{"formula": "ordered FeTe₀.₅S₁.₅", "sg": "Pm, monoclinic", "xc": "r2SCAN meta-GGA", "remark": "doubtful: it includes the strain energy of another functional's geometry", "energy of mixing from FeTe2 and FeS2 in the Pnnm structure [meV/atom]": 110.5}